At the r2SCAN + a Boltzmann size-effect model level, hexagonal close-packed Mg ((10-10) top surface, current along [-12-10], single crystal with fully diffuse surfaces) (remark: not checked against measurements) shows a square-wire resistivity at 295 K (5 nm wide) of 20.5 μΩ cm, a square-wire resistivity at 295 K (10 nm wide) of 12.7 μΩ cm and a square-wire resistivity at 295 K (20 nm wide) of 8.64 μΩ cm.
At the ωB97X-D3(BJ) level, the transition state of the gas-phase reaction HfCp2Cl2 + Si(OH)(NH2)3 → Hf(OSi(NH2)3)CpCl2 + CpH (singlet path; second reactant: a molecular model of a silanol on nitride; surface modeled: silicon nitride) (remark: another of the model's groups binds in the highest saddle, which may lie too low) shows a magnitude of the imaginary frequency of 1030 cm-1, a Hf-Si distance (additional bond between the two reactants) of 2.96 Å, a Hf-Si Mayer bond order (additional bond between the two reactants) of 0.13, a Hf-N distance (additional bond between the two reactants) of 2.32 Å, a Hf-N Mayer bond order (additional bond between the two reactants) of 0.60 and a total Hirshfeld charge on the first reactant's atoms of -0.11 e.
At the r2SCAN+rVV10 level, the reaction HfCp(NMe2)3 → Hf(C5H5)(NMe2)2* + NMe2* (HfCp(NMe2)3 = (cyclopentadienyl)tris(dimethylamido)hafnium) at a full inhibitor layer of 1,3-dimethylimidazol-2-ylidene (bound by IMe → C5H7N2* + ½ H2; 3.4 per nm²) on bare Cu(111) slab (1.48 nm² cell) (remark: not checked against measurements; a surface atom is drawn up, over an unknown barrier; from a constrained structure, not a true saddle) shows a transition-state energy (relative to the separated reactants) of 2.93 eV, an activation barrier (from the adsorbed state) of 3.75 eV and a shift of the transition-state energy by the inhibitor (inhibited less uninhibited surface, each at its best site) of 3.70 eV.
At the r2SCAN level, an O atom (neighbours Zn at 1.98 Å (which has 4 O), In at 2.06 Å (5 O), In at 2.07 Å (5 O), In at 2.48 Å (6 O); 2.63 Å from the defect) at an O vacancy holding one H (charge +1; as H on metal; the missing O was bonded to 3 In and 1 Ga; nearest metals Ga at 1.9 Å, In at 2.2 Å, In at 2.4 Å, In at 2.6 Å and Zn at 3.3 Å) in amorphous InGaZnO4 of low density (5.53 g/cm³) (remark: not checked against measurements; a learned potential made the glass; includes a lasting rearrangement of the glass; without the cell's charged background, about 0.2 eV higher per unit of positive charge; with the core hole its sign may differ) shows an initial-state O 1s binding-energy shift (relative to its element's mean in the defect-free film) of 0.15 eV and an initial-state O 1s binding-energy shift (relative to the same atom without the defect) of 0.18 eV.
According to HSE06 on r2SCAN geometries, a Zn atom (bonded to 4 O at 1.89 to 2.05 Å) in amorphous multicomponent oxide with In, Ga and Zn cations in a mole ratio of 1:1:4 (defect-free, quenched sample 2) (remark: such values missed their lab check; a learned potential made the glass) has a quadrupole coupling C_Q of ⁶⁷Zn of -23.0 MHz.
At the r2SCAN+rVV10//rev-vdW-DF2 level, the breakup of surface-bound Ti(CH$_3$C(CH$_2$)CH$_3$)Cl$_3$ into TiCl$_3$ and CH$_3$C(CH$_2$)CH$_3$ adsorbates on aluminum-terminated gamma-TiAl(110) (remark: the same calculation in rev-vdW-DF2 missed its lab check; the slab's lower magnetic state isn't used) shows an activation barrier from the adsorbed reactant of 0.41 eV.
At the r2SCAN level, Sr-substituted m-phase ZrO$_2$ (P21/c) with a Sr cation fraction of 3.12% and a compensating O-vacancy fraction of 1.56% (clamped to the polar phase's (111) plane at +1% biaxial strain, in its own lowest orientation, one quasi-random Zr31SrO63 cell) (remark: not checked against measurements) shows a shortest edge of the pseudocubic cell of 4.976 Å, a middle edge of the pseudocubic cell of 5.144 Å and a longest edge of the pseudocubic cell of 5.338 Å.
At the r2SCAN-D4//ωB97X-D3(BJ) level, the gas-phase dissociative electron attachment e⁻ + RuFCl → RuCl + F⁻ (remark: not checked against measurements) shows a thermochemical threshold energy at 0 K of 1.84 eV.
At the harmonic transition-state theory on rev-vdW-DF2 level, the elementary step SiCl$_2$I* → SiCl$_2$* + I* at the Co/Si-terminated (100) surface of CoSi (remark: this method missed its lab check on barriers) shows a log10 of the forward rate constant in s⁻¹ (200 °C) of 11.1, a log10 of the forward rate constant in s⁻¹ (300 °C) of 11.4, a log10 of the forward rate constant in s⁻¹ (400 °C) of 11.6 and a log10 of the backward rate constant in s⁻¹ (300 °C, per site at unit coverages) of 11.8.
At the r2SCAN+rVV10 level, initially bare Si0.5Ge0.5(100), with buckled dimers (p(2×2)), after adsorbing 16.3 F per nm² (1.23 nm² cell) (remark: a rebuilt layer, which a real surface needn't reach; one random arrangement of the alloy) shows a mean Bader charge before the modification (surface Ge bonded to 1 F of the added atoms) of 0.02 e, a mean Bader charge after the modification (surface Ge bonded to 1 F of the added atoms) of 0.47 e, a mean length of the intact back bonds to Ge, Si before the modification (surface Ge bonded to 1 F of the added atoms) of 2.486 Å and a mean length of the intact back bonds to Ge, Si after the modification (surface Ge bonded to 1 F of the added atoms) of 2.429 Å.
At the PBEsol on HSE06 geometries level, a nickel interstitial in GaN (charge +2, spin 1, about C3v symmetry, nucleus: Ni with 6 N at 2.08 to 2.33 Å and 6 Ga at 2.29 to 2.63 Å, part of the defect and with the most spin) (remark: transition-metal guests' couplings missed their lab check; the orbital term is left out, and may be large) shows an axial ⁶¹Ni hyperfine coupling b (A∥ = a + 2b) of 4.23 MHz.
At the DD-r2SCAN level, Mg on Si's site in 4H-SiC in P63mc (on the quasi-cubic site of Si, net spin 2 μB at charge 0 and 1 μB at charge -1) (remark: the carrier changes its orbital on the way; from an extrapolated curve; such barriers missed their lab check, and real ones can be far lower) shows a classical capture barrier from the configuration-coordinate curves (hole capture at charge -1) of 0.30 eV.
According to r2SCAN, an O atom (bonded to 3 In at 2.10 to 2.13 Å) in amorphous multicomponent oxide with In, Ga and Zn cations in a mole ratio of 10:1:1 (defect-free, quenched sample 4) (remark: such values missed their lab check; a learned potential made the glass) has a quadrupole coupling C_Q of ¹⁷O of 3.34 MHz and a field-gradient asymmetry η of 0.75.
At the ωB97M-V//ωB97X-D3(BJ) level, the dissociation of TaH$_2$F$_3$⁻ into TaHF$_3$ and H⁻ in the gas phase (remark: not checked against measurements) shows a dissociation energy at 0 K of 3.39 eV.
At the scalar-relativistic r2SCAN level, a pair of neutral S and Te atoms in vacuum (lowest electronic state found, head-on collision, by centre-of-mass energy) (remark: not checked against measurements; the basis may hold a barely bound electron too tightly) shows a distance of closest approach (at 3000 eV) of 0.3897 Å.
At the r2SCAN level, CdPd$_5$P in P4/mmm, tetragonal (r2SCAN structure) shows a ballistic conductance per area (across the (001) plane) of 0.516 ×10¹⁵ S/m², a ballistic conductance per area (across the (100) plane) of 0.413 ×10¹⁵ S/m², a ballistic conductance per area (across the (110) plane) of 0.450 ×10¹⁵ S/m², a ballistic conductance per area (across the (101) plane) of 0.468 ×10¹⁵ S/m² and a ballistic conductance per area (across the (111) plane) of 0.469 ×10¹⁵ S/m².
At the r2SCAN+rVV10 on rescaled r2SCAN geometries level, the B–vacancy complex in Mo in Im$\bar{3}$m, cubic (B next to 13 Mo) (remark: not checked against measurements) shows a binding energy of interstitial B to the vacancy (positive if they attract, without zero-point energy) of 2.84 eV and a binding energy of interstitial B to the vacancy (positive if they attract, with zero-point energy from r2SCAN) of 2.93 eV.
According to transition-state theory on r2SCAN+rVV10, the reaction [C2H5O]* + MoO2Cl2 → Cl* + [C2H5O]MoO2Cl at a full inhibitor layer of ethanol (bound by EtOH → C2H5O* + ½ H2; 5.7 per nm²) on bare Ru(0001) slab (1.57 nm² cell, gas at 10 Pa) (remark: not checked against measurements; with estimated vibrations) has a Arrhenius activation energy of desorption of the gaseous product (400 °C) of 1.00 eV, a log10 of the prefactor of desorption of the gaseous product in s⁻¹ (400 °C) of 18.6 and a log10 of the rate constant of desorption of the gaseous product in s⁻¹ (400 °C) of 11.1.
At the scalar-relativistic r2SCAN level, a pair of neutral Mo and Tc atoms in vacuum (lowest electronic state found, spin-unrestricted) shows a net number of unpaired spins (0.9 Å apart) of 1, a net number of unpaired spins (1 Å apart) of 1, a net number of unpaired spins (1.1 Å apart) of 1, a net number of unpaired spins (1.3 Å apart) of 1, a net number of unpaired spins (1.4 Å apart) of 1 and a net number of unpaired spins (1.5 Å apart) of 1.
According to rev-vdW-DF2, CH$_3$ adlayer on the Al-terminated θ-CuAl$_2$(001) surface (1.46 nm² cell) (remark: the surface itself rearranges) has a work function (4.1 per nm²) of 4.43 eV, a mean Bader charge per adsorbate (4.1 per nm²) of -0.70 e, a work function (6.8 per nm²) of 4.59 eV, a mean Bader charge per adsorbate (6.8 per nm²) of -0.69 e, a work function (8.9 per nm²) of 4.63 eV and a mean Bader charge per adsorbate (8.9 per nm²) of -0.68 e.
At the r2SCAN ΔSCF on r2SCAN+rVV10 geometries level, a surface C atom (bonded to 3 H, and to C of the adsorbate; 1.8 Å below the adsorbate-free surface's top heavy atom) beside reacted acetone (turned into C4H9O (with CH3 from the slab, on Si)) on trimethylsilylated α-cristobalite SiO$_2$(101) (2.4 OSiMe3/nm², 2.4 OH/nm²) (coverage 0.61 per nm²) (remark: its lab check passed, but had no case like this; one of several forms of this termination; other products may be lower) shows a core-level C 1s binding energy (from the vacuum level of the adsorbate-free surface, calibrated to one measured line) of 288.96 eV.
At the PBE0-D3(BJ) level, the gas-phase reaction BiCl2(OH) → BiCl2 + OH (remark: not checked against measurements) shows a bond dissociation enthalpy at 298 K of 295.5 kJ/mol and a reaction entropy at 298 K and 1 bar of 145 J/(mol K).
According to optB88-vdW//rev-vdW-DF2, CH3N(CH)CH adsorbed on Ir(111) (remark: the same calculation in rev-vdW-DF2 missed its lab check) has a formation energy (against CH4(g), NH3(g) and H2(g)) of 2.39 eV.
According to a collision-limit estimate on PBE0-D3(BJ) with Lindemann falloff, the gas-phase reaction CH3C(CH2)NCH2 → CH3CCH2 + CH2N (remark: not checked against measurements) has a log10 of an upper bound on the rate constant in s⁻¹ (300 °C, in 100 Pa of N2) of -12.3.